A B-on-N antisite defect in boron nitride (BN) (F-43m) (charge +1, spin 1/2, about Cs symmetry, nucleus: B with 4 N at 1.55 to 1.57 Å, 4.0 Å from the atom with the most spin, mean of 2 alike) was studied in HSE06 (remark: the ground state is unsure; in a test radical the isotropic part was over 25% off the all-electron value), where its isotropic hyperfine parameter a for ¹¹B equals 6.66 MHz and its dipolar hyperfine coupling T of ¹¹B (A∥ = a_iso + 2T) equals 1.80 MHz.